Calculated properties

r2SCAN run on orthorhombic CaAgAsO4 (space group Cmcm) finished: net magnetic moment μ = 0.00 μ_B/atom